Simulation summary

When the (111) TaCs2I6 surface in Fm-3m (thickness t = 19.7 Å) is calculated with DFT-PBEsol, the density of states within about 0.2 eV of the Fermi energy is 0.948 states/eV per atom.